LiFeAsO4 [C2221] by a learned potential, at 300 K with vibrations, on a structure that the potential relaxed and DFT didn't => V(300 K) from an ML potential including phonons 13.32 Å³ per atom